Calculated properties

HfO11SrV2W (space group Cc, monoclinic) was studied in r2SCAN meta-GGA, where its bulk modulus equals 57 GPa.